Computed values

| Compound | Symmetry | Case | Functional | Remark | Result |
|---|---|---|---|---|---|
| hexagonal GdNiAl | P-62m | (10-10) slab, 5.9 Å film | HISS | - | average DOS within approximately ±0.2 eV of the Fermi level 0.496 states/eV per atom; electron spin polarization in an energy window around EF 20.48 %; maximum site-projected spin moment 7.174 μB |
| Sc5Ru4In | P4/mmm | (110) surface, 9.1 Å film | DFT-LDA | - | average DOS within approximately ±0.2 eV of the Fermi level 0.799 states/eV per atom |
| tetragonal Ta2RuPt | I4/mmm | (100) slab, 8.1 Å film | GGA-PBEsol | - | average DOS within approximately ±0.2 eV of the Fermi level 1.038 states/eV per atom |
| tetragonal BaMgAu | P4/nmm | (101) slab, 11.9 Å film | HSE | - | average DOS within approximately ±0.2 eV of the Fermi level 0.682 states/eV per atom |
| Co2NiCu2 | I4mm | (110) surface, 6.9 Å film | HISS | doubtful: the cells may be in different spin or electronic states, so their differences needn't come from the stated change | average DOS within approximately ±0.2 eV of the Fermi level 0.177 states/eV per atom; electron spin polarization in an energy window around EF -3.91 %; maximum site-projected spin moment 1.957 μB |
| orthorhombic SrLaAu3 | Cmcm | (001) slab, 4.6 Å film | HSEsol | - | average DOS within approximately ±0.2 eV of the Fermi level 0.516 states/eV per atom |
| Mg4Ag5Bi | P4/mmm | (110) surface, 7.1 Å film | HISS | - | average DOS within approximately ±0.2 eV of the Fermi level 0.306 states/eV per atom |
| tetragonal YRh2GaSi | P4/nmm | (100) slab, 8.1 Å film | r2SCAN+SOC | doubtful | average DOS within approximately ±0.2 eV of the Fermi level 0.496 states/eV per atom |
| tetragonal V5Al3 | I-4m2 | (100) slab, 5.5 Å film | WC | - | average DOS within approximately ±0.2 eV of the Fermi level 1.127 states/eV per atom |
| monoclinic AuAg4In | C2/m | (100) slab, 17.3 Å film | GGA-PBEsol | - | average DOS within approximately ±0.2 eV of the Fermi level 0.302 states/eV per atom |
| trigonal Ru3Co2 | P-3m1 | (10-10) slab, 4.6 Å film | r²SCAN | - | average DOS within approximately ±0.2 eV of the Fermi level 1.152 states/eV per atom; electron spin polarization in an energy window around EF -12.96 %; maximum site-projected spin moment 2.141 μB |
| MoRu4Al3 | I4/mmm | (100) surface, 10.6 Å film | r²SCAN | - | average DOS within approximately ±0.2 eV of the Fermi level 0.605 states/eV per atom |
| Mg3YSc3 | P63/m | (0001) surface, 7.8 Å film | r²SCAN | - | average DOS within approximately ±0.2 eV of the Fermi level 1.714 states/eV per atom |
| monoclinic V2MnPd6 | C2/m | (001) slab, 7.7 Å film | GGA-PBEsol | doubtful | average DOS within approximately ±0.2 eV of the Fermi level 0.851 states/eV per atom; electron spin polarization in an energy window around EF -47.54 %; maximum site-projected spin moment 3.338 μB |
| trigonal Ca2IrZn6 | P-3m1 | - | GGA-PBEsol | doubtful | average DOS within approximately ±0.2 eV of the Fermi level 0.331 states/eV per atom |
| trigonal Mo2Ru3Ni | P3m1 | (11-20) slab, 4.1 Å film | r²SCAN | - | average DOS within approximately ±0.2 eV of the Fermi level 1.113 states/eV per atom |